Hg2PdRb2Cl8 (space group C2/m, no. 12), +2.25% shear strain between [010] and [001]
functional: PBEsol
remark: without LO-TO splitting
highest zone-center phonon frequency: 339 cm-1

VY2AsO8 (space group I-4m2, no. 119)
functional: mBEEF
hole mass (harmonic mean over directions): 4.132 m_e
energy of mixing from YVO4 and YAsO4 in the I41/amd structure: -0.219 meV/atom

B6C (space group R-3m, no. 166)
functional: r²SCAN
lattice constant a: 5.541 Å
lattice constant c: 12.22 Å
density: 2.357 g/cm³
mean distance to the nearest neighbour: 1.611 Å

AgV3Hf2 (space group R-3m, no. 166)
functional: r²SCAN
density: 10.24 g/cm³
mean distance to the nearest neighbour: 2.715 Å
lattice constant a: 5.087 Å
lattice constant c: 13.40 Å
mean distance from the Ag site to its 12 nearest neighbours: 2.833 Å

Ru3TiB (space group Pm-3m, no. 221)
functional: PBEsol
lowest optical phonon at the zone centre (negative if imaginary): 116.4 cm⁻¹
electron-phonon coupling constant λ: 0.267
electrons' mean free path at 300 K: 9.207 nm

ordered Zr0.5Ti0.5O2 (space group C2, no. 5), -1.5% biaxial strain in the (001) plane
functional: rigid-ion Morse (force field)
remark: doubtful
volume: 12.7 Å³/atom

RhCaSiN (space group P4/nmm, no. 129)
functional: TPSS
formation energy: -1.06 eV/atom

TaCrSrBaO6 (space group F-43m, no. 216)
functional: MACE-MPA-0 (machine-learned potential)
remark: not the ground state
lowest optical phonon at the zone centre (negative if imaginary): 45.45 cm⁻¹